Calculated properties

At the DFT-HSE06 level, boron-site cerium (CeB) in Al₇BN₈ (space group Cm) (an ordered alloy) (remark: the carriers may be the host's own; a charge may not be stable; not checked against measurements) shows a minimum stable charge state of -2 e.

At the DFT-PBEsol level, h-BN-like ZnO with 8.33% Cd substitution on the cation sublattice, layers constrained to be planar (clamped to the wurtzite phase's (0001) plane at -1% biaxial strain, one quasi-random Zn44Cd4O48 cell) (remark: the same calculation in HSE06 missed its lab check) shows a computed electronic band gap (counting any defect levels) of 0.69 eV.

At the RPBE//r2SCAN+rVV10 level, the reaction SiHMe3 → SiMe3* + H* (dissociative adsorption) on clean (111) surface of Pt (1.07 nm² cell) (remark: not checked against measurements; its electronic state is in doubt) shows an overall reaction energy, from the separated reactants to the product of -0.73 eV and a product energy referenced to the separated reactants, at the energetically preferred site found of -0.81 eV.

At the r2SCAN ΔSCF level, a Ga atom (neighbours O at 1.83, 1.84, 1.91 and 1.97 Å; nearest metal Ga at 3.17 Å; 2.04 Å from the defect) at an O vacancy (charge +2; the missing O was bonded to 3 In and 1 Ga; nearest metals Ga at 2.0 Å, In at 2.3 Å, In at 2.7 Å, In at 2.8 Å and In at 3.1 Å) in amorphous oxide of In and Ga in the atomic ratio 3:1 (remark: not checked against measurements; a learned potential made the glass; without the cell's charged background, about 0.2 eV higher per unit of positive charge) shows a Ga 2p chemical shift in binding energy, referenced to the average of all Ga sites in the defect-free film of 0.55 eV.

At the ωB97M-V/SMD//B3LYP-D4 level, the Br₂ + Se(GeH₃)(GeH₂OH) reaction yielding SeBr(GeH₃) + GeH₂Br(OH) in water (undissociated molecules at 1 mol/L in pure water, no explicit solvent) (remark: checked against only a few measurements) shows a G(products) − G(reactants) at 25 °C of -102.0 kJ mol⁻¹ and an electronic energy of reaction of -97.3 kJ mol⁻¹.

According to RPBE, W diffusion in bulk fcc Rh (remark: the same calculation in r2SCAN missed its lab check) has a migration energy of the W–vacancy pair on Rh sites of 2.28 eV.

According to rev-vdW-DF2//r2SCAN+rVV10, initially bare CoSi2(111), ending in a Si-Co-Si trilayer, after adsorbing 16.4 N per nm² (1.10 nm² cell) (remark: a rebuilt layer, which a real surface needn't reach; r2SCAN+rVV10's magnetism here may be an artefact) has a surface work function of 4.80 eV and a shift in work function (ΔΦ) caused by the surface modification of -0.50 eV.

At the RPBE//rev-vdW-DF2 level, the reaction Ir(C2H4)2(Cp)* → Ir(C2H4)(Cp)* + C2H4* on Ir(111) precovered with 5.6 CO per nm² (1.61 nm² cell) (remark: DFT didn't follow the whole path; the reactant is unbound in this method, so this means little) shows an activation energy from the adsorbed reactant of 2.66 eV.

At the HSE06 on r2SCAN+rVV10 geometries level, wurtzite GaN with Mg on 8.33% of the cation sites and Zr on 8.33% of the cation sites ((0001) film at 0% biaxial strain, one quasi-random Ga40Mg4Zr4N48 cell, lowest unconstrained path found for polarization reversal in 48 formula units) shows a computed electronic band gap (at the transition state) of 2.92 eV.

At the r2SCAN on HSE06 geometries level, C on O's site next to Hf on Zr's site in monoclinic ZrO2 (space group P21/c) (charge +3, spin 1/2, on the O site with 3 Zr at a mean 2.09 Å, about C1 symmetry) shows a sum of C atomic spin populations of 0.52 electrons, a sum of Hf atomic spin populations of 0.05 electrons, a sum of O atomic spin populations of 0.29 electrons and a sum of Zr atomic spin populations of 0.15 electrons.

According to HSE06-D3(BJ)//r2SCAN+rVV10, the etch step (*Si)2(*SiCl)SiCl + CF3(g) → (*Si)2SiCl(CF3) + *SiCl• (CF3• breaking the Si-Si dimer bond) on Si(100)(2×1) with two Cl atoms per dimer (one on each Si) (1.18 nm² cell) (remark: not checked against measurements) has an adsorption energy E_ads before reaction (negative = exothermic) of -0.14 eV and an energy of the product state with respect to the non-interacting reactants of -0.17 eV.

At the DFT-HSE06 level, the complex formed by hafnium-site scandium and an oxygen vacancy (ScHf–VO) in hafnia (space group Pca2₁) (in its lowest form at each charge) (remark: the supercell may bias an open shell's anisotropy; not checked against measurements) shows a lowest eigenvalue of the elastic dipole tensor in charge state 0 (positive for lattice expansion) of -3.8 eV, a second-largest principal component of the elastic dipole tensor for charge state 0 (positive if the defect expands the lattice) of -0.7 eV and a highest principal component of the elastic dipole tensor, P_max (charge state 0, positive for expansion of the host) of 1.5 eV.